Task: estimate the r2SCAN result for an extra Sb atom in amorphous W2N (relaxed from the largest voids, mean over sites) (remark: this method missed its lab check; a learned potential made the glass; other atoms move most in some hops; the glass settled further at some sites; single hops understate the barrier to diffusion).
Answer: barrier of the easiest single hop 2.62 eV and solution energy at the easiest hop's saddle (against bulk Sb) 3.22 eV

Task: estimate the RPBE on r²SCAN geometries result for Nb interstitial in a-Ti42C17N41 (relaxed from the largest voids, site-averaged) (remark: the same calculation in r2SCAN missed its lab check; a learned potential made the glass; single hops understate the barrier to diffusion).
Answer: barrier of the easiest single hop 1.53 eV and solution energy at the easiest hop's saddle (against bulk Nb) 0.84 eV

Q: What does RPBE on r²SCAN geometries give for Ag interstitial in a-Ru50Ta50 (relaxed from the largest voids, site-averaged) (remark: the same calculation in r2SCAN missed its lab check; a learned potential made the glass; some hops end in hardly any well; single hops understate the barrier to diffusion)?
A: The barrier of the easiest single hop is 1.26 eV.

Q: What does PBEsol on r²SCAN geometries give for an extra Cu atom in amorphous WN (relaxed from the largest voids, mean over sites) (remark: the same calculation in r2SCAN missed its lab check; a learned potential made the glass; other atoms move most in some hops; single hops understate the barrier to diffusion)?
A: The barrier of the easiest single hop is 0.98 eV and the solution energy at the easiest hop's saddle (against bulk Cu) is 1.63 eV.

Task: estimate the RPBE on r²SCAN geometries result for an extra Al atom in amorphous Ru50Ta50 (relaxed from the largest voids, mean over sites) (remark: the same calculation in r2SCAN missed its lab check; a learned potential made the glass; single hops understate the barrier to diffusion).
Answer: barrier of the easiest single hop 1.24 eV

Q: What does PBEsol on r²SCAN geometries give for an extra Cu atom in amorphous Mo2C (relaxed from the largest voids, mean over sites) (remark: the same calculation in r2SCAN missed its lab check; a learned potential made the glass; single hops understate the barrier to diffusion)?
A: The barrier of the easiest single hop is 1.49 eV and the solution energy at the easiest hop's saddle (against bulk Cu) is 2.60 eV.

Task: estimate the PBEsol on r²SCAN geometries result for Re interstitial in a-Ru50Ta50 (relaxed from the largest voids, site-averaged) (remark: the same calculation in r2SCAN missed its lab check; a learned potential made the glass; single hops understate the barrier to diffusion).
Answer: barrier of the easiest single hop 1.48 eV

Q: What does RPBE on r²SCAN geometries give for Zn interstitial in a-TaN (relaxed from the largest voids, site-averaged) (remark: the same calculation in r2SCAN missed its lab check; a learned potential made the glass; the glass settled further at some sites; single hops understate the barrier to diffusion)?
A: The barrier of the easiest single hop is 1.26 eV and the solution energy at the easiest hop's saddle (against bulk Zn) is 2.71 eV.